First-principles data

Cu$_{2}$TiP (space group I4$_{1}$/amd, no. 141), relaxed using the r2SCAN functional / PBEsol + Boltzmann transport with a constant mean free path (remark: the same calculation in r2SCAN missed its lab check; the mean Hall coefficient's sign depends on the scattering that is assumed) / ordinary Hall coefficient R$_{0}$ at 295 K in a weak field parallel to a (negative for electron-like carriers) -0.007 ×10⁻¹⁰ m³/C / low-field ordinary Hall coefficient R$_{H}$ at 295 K for B ∥ c -4.06 ×10⁻¹⁰ m³/C / directionally averaged low-field Hall coefficient R$_{0}$ at T = 295 K -1.36 ×10⁻¹⁰ m³/C